Computed values

When interstitial Ge (Ge_i) diffusion in bulk 2H-WS2 (neutral) is calculated with DFT (r2SCAN) (remark: r2SCAN's barrier changed by -0.12 eV from the smaller supercell to the larger, so it may not be converged in the cell's size), the ΔE_m for migration in the (0 0 1) plane is 0.67 eV. When a (101)-oriented In3Se2 surface [#43] (top layer Se, then 2 In and, on the other side, top layer In, then Se) is calculated with r2SCAN+rVV10, the mean surface excess energy per unit area is 0.41 J/m^2 and the average of the principal surface stresses (mean of both faces, tension positive) is 0.1 N/m. When a (001)-oriented PrCuSb2 surface [#129] (top layer 2 Sb, then Pr) is calculated with DFT (r2SCAN), the work function is 5.27 eV. We ran CCSD(T) embedded in RPA+ on W migration by the interstitial mechanism in BN (zinc-blende, charge +2) (remark: r2SCAN's value in the smaller cell, where this and the later corrections are taken, differs from the larger cell's by 0.29 eV; this method missed its lab check) and found that its activation energy for 3D migration is 2.10 eV. When an O vacancy defect in Na4MgTeO6 [#5] (4c site at fractional coordinates (0.23, 0.48, 0.3), growth optimized for forming this defect) is calculated with r2SCAN with HSE06 band edges (remark: further charges may be stable), the formation energy ΔE_f with the Fermi level at the center of the bandgap is 1.18 eV. When the (100) surface of PbZrO3 [Amm2] (ending in half a plane of PbO over ZrO2) is calculated with DFT (r2SCAN), the outward displacement of the outermost O atoms relative to the slab centre is -0.04 Å and the outward displacement of the outermost Pb atoms relative to the slab centre is -0.16 Å. We ran hybrid DFT (HSE06) on a (11-22)-oriented paralstonite BaCa(CO3)2 surface (top layer O, then 2 O, O, O and CaC, from the bulk band edges) and found that its IP is 6.89 eV. We ran r2SCAN with HSE06 band edges on a Cl vacancy defect in LiCl·H2O [#63] (in the growth regime where the defect forms most readily) and found that its charge-state +1 formation energy (E_F at the VB maximum) is -2.33 eV and its charge-state -1 formation energy (E_F at the VB maximum) is 6.54 eV. We ran r2SCAN+U on a random alloy of Zn0.75Fe0.25Cr2O4 [Fd-3m] and found that its V/N is 10.4 A^3/atom. When the (011) surface of TaCrMn [Imma] (ending in Cr2Mn over Ta) is calculated with DFT (r2SCAN), the work function is 4.32 eV. When the (001) surface of NbSn2 [Fddd] (ending in half a plane of Sn over Sn) is calculated with DFT (r2SCAN), the surface formation energy is 1.06 J/m^2. We ran RPA+ on r2SCAN's orbitals on Cu migration by the interstitial mechanism in GaSb (zinc-blende, charge +1) and found that its activation energy for 3D migration is 0.15 eV. We ran hybrid DFT (HSE06) on the (10-17) surface of molysite (FeCl3) [R-3] (ending in Cl over Fe, from the bulk band edges) and found that its electron affinity is 5.96 eV. We ran r2SCAN with HSE06 band edges on Mg substituting for Al in Y3AlO6 [#36] (remark: further charges may be stable) and found that its emission bandwidth at 300 K for electron capture by a center of charge 0 is 0.78 eV. When C substituting for O in BaTiO3 [#20] (on the 8c site with fractional coordinates (0.0, 0.16, 0.92)) is calculated with r2SCAN with HSE06 band edges, the emission linewidth at 300 K for hole capture by the +2 charge state is 0.69 eV. When a chemically disordered alloy of NiFeGeO4 [#227] is calculated with r2SCAN+U, the average Ni–O bond length is 2.08 Å and the average Fe–O bond length is 2.12 Å.